Formula & Symmetry & Method & Remark & Formation energy referenced to the P21/m phases of Sr2PtI and Ba2PtI [meV per atom] \\
\hline
monoclinic Pt2Sr3BaI2 & Pm & WC & doubtful: it includes the strain energy of another functional's geometry & 12.54 \\
monoclinic Pt2SrBa3I2 & Pm & WC & doubtful: it includes the strain energy of another functional's geometry & -3.215 \\